Ge(110) surface with its remaining dangling bonds terminated by H, reaction Al(CH3)3(g) → Al(CH3)2* + CH3* (dissociative adsorption) at two bonded surface atoms (bare Ge and bare Ge), 1.36 nm² cell by r2SCAN+rVV10 → Al–Ge distance for the bond formed in the reaction, in the product 2.49 Å, C–Ge distance for the bond formed in the reaction, in the product 1.97 Å